{"formula": "KLaTe2", "sg": "R-3m", "xc": "r2SCAN and r2SCAN+rVV10", "static relative permittivity": 11.6}
{"formula": "monoclinic Fe2TlS3", "sg": "P2_1/m", "xc": "r2SCAN and HSE06", "static relative permittivity": 19.8}
{"formula": "monoclinic vanadium sesquioxide", "xc": "r2SCAN+U and HSE06", "static relative permittivity": 14.3}
{"formula": "trigonal In2Mg2Se4S", "sg": "P-3m1", "xc": "r2SCAN and r2SCAN+rVV10", "static relative permittivity": 12.7}
{"formula": "rhombohedral Al4NiZnO8", "sg": "R3m", "xc": "r2SCAN+U and HSE06", "static relative permittivity": 8.8}
{"formula": "tetragonal AgRbO", "sg": "I4/mmm", "xc": "DFT (r2SCAN)", "static relative permittivity": 6.0}
{"formula": "trigonal TiScSbO6", "sg": "P-31c", "xc": "DFT (r2SCAN)", "static relative permittivity": 27.6}
{"formula": "Cu2NiF9", "sg": "C2", "xc": "r2SCAN+U and PBEsol+U", "static relative permittivity": 10.4}
{"formula": "AgBi2F8", "sg": "C2/m", "xc": "r2SCAN and HSE06", "static relative permittivity": 38.3}
{"formula": "příbramite (CuSbSe2)", "sg": "Pnma", "xc": "r2SCAN and r2SCAN+rVV10", "static relative permittivity": 30.5}
{"formula": "monoclinic CuPSe4", "sg": "C2/c", "xc": "r2SCAN and r2SCAN+rVV10", "static relative permittivity": 11.4}
{"formula": "Na4UO5", "sg": "I4/m", "xc": "DFT (r2SCAN)", "static relative permittivity": 10.7}
{"formula": "LuOBr", "sg": "P4/nmm", "xc": "r2SCAN and r2SCAN+rVV10", "static relative permittivity": 13.7}
{"formula": "monoclinic tantalum trisulfide", "sg": "P2_1/m", "xc": "r2SCAN and r2SCAN+rVV10", "static relative permittivity": 21.4}
{"formula": "Sr3Mn2O6", "sg": "R-3c", "xc": "r2SCAN+U and HSE06", "static relative permittivity": 13.7}
{"formula": "orthorhombic samarium oxyfluoride", "sg": "Pnma", "xc": "DFT (r2SCAN)", "static relative permittivity": 15.7}
{"formula": "tetragonal ordered Mg0.75Zn0.25O", "sg": "P4/mmm", "xc": "DFT (r2SCAN)", "static relative permittivity": 12.3}
{"formula": "rhombohedral GaCdAsS", "sg": "R3m", "xc": "DFT (r2SCAN)", "static relative permittivity": 11.6}
{"formula": "α-zinc phosphate", "xc": "DFT (r2SCAN)", "static relative permittivity": 6.4}
{"formula": "SrGa2P2", "sg": "R-3m", "xc": "DFT (r2SCAN)", "static relative permittivity": 16.0}
{"formula": "monoclinic NaKSi2O5", "sg": "P2_1/c", "xc": "DFT (r2SCAN)", "static relative permittivity": 6.3}
{"formula": "trigonal Ag2HfP2O8", "sg": "P-3", "xc": "DFT (r2SCAN)", "static relative permittivity": 12.1}
{"formula": "orthorhombic SnAlCuS4", "sg": "Imma", "xc": "DFT (r2SCAN)", "static relative permittivity": 12.7}
{"formula": "tetragonal Si2BP", "sg": "I-42d", "xc": "DFT (r2SCAN)", "static relative permittivity": 11.8}